CrNi6Al [P4/mmm] was studied in DFT-r2SCAN, where its formation energy equals -0.20 eV per atom.
Within DFT-r2SCAN, Sc6CS5 [C2/m] is found to have a wavelength (dip in reflectance) of 500 nm and a reflectance (dip in reflectance) of 12 %.